C diffusion along the Σ5 (310)[001] symmetric tilt grain boundary in bcc W
functional: r2SCAN
remark: this method missed its lab check
segregation energy from its most stable site in bulk W (negative if bound): -2.88 eV